DFT results

formula; space group; method; valence spin splitting [meV]; conduction spin splitting [meV]
potassium calcium technetium nitride KCa2TcN4; No. 31; r2SCAN with spin–orbit coupling; 1; 0.00